First-principles data

Compound  Space group  Theory  Result
C3H6N8Na2O4  P-1, #2  r2SCAN+rVV10  hull distance 222 meV atom⁻¹; cohesive energy (E_coh) 4.41 eV per atom; density 1.86 g/cm^3
BaCdV2O7  Pnma  DFT-r2SCAN  density 4.72 g/cm^3